Within r2SCAN with semicore states, an O atom (bonded to 1 In, 2 Ga and 1 Zn at 1.91 to 2.21 Å) in InGaZnO4 (amorphous, low density, 5.24 g/cm³) (defect-free, quenched sample 1) (remark: such values missed their lab check; a learned potential made the glass) is found to have an oxygen-17 quadrupolar coupling C_Q of 3.90 MHz.